DFT results

## wurtzite Al0.67Sc0.33N(0001) film sandwiched between two Pt(111) electrodes under short-circuit boundary conditions, 8 cation planes thick, ordered alloy with zigzag chains of the rarer cation, fcc Pt strained to fit the film, abrupt single-domain model, with 1/3 H added for each outermost cation at its top interface, polarized toward the top interface
r2SCAN+rVV10 results
remark: not checked against measurements; includes any change in the interface's reconstruction
energy change from the stoichiometric interface (relative to H2 at 0 K, uncorrected): -0.19 eV per H added

## wurtzite Al0.67Sc0.33N(0001) film sandwiched between two Al(111) electrodes under short-circuit boundary conditions, 8 cation planes thick, ordered alloy with zigzag chains of the rarer cation, fcc Al strained to fit the film, abrupt single-domain model, with 1/3 H added for each outermost cation at its top interface, polarized toward the top interface
PBEsol on r2SCAN+rVV10 geometries results
remark: not checked against measurements; an electrode reconstructed; an electrode reconstructed in the reference capacitor; includes any change in the interface's reconstruction
energy change from the stoichiometric interface (relative to H2 at 0 K, uncorrected): 0.04 eV per H added